[HISS] V_O with 2 N substituting for 2 adjacent O, near the amorphous HfO2/amorphous InGa3Zn2O8 interface, within non-crystalline InGa3Zn2O8, 0.7 Å from interface no. 1 (remark: one site in one model; a metastable level in HSE06; the glass itself may hold the carrier; involves a charge at which two N have bonded as N2 or its anion; the defect moves or rebonds away from this site; includes a wider rearrangement of the stack; the same calculation in HSE06 missed its lab check): (+5/+4) charge transition level above the VBM of amorphous InGa3Zn2O8 = 3.56 eV, (+4/+3) charge transition level above the VBM of amorphous InGa3Zn2O8 = 3.62 eV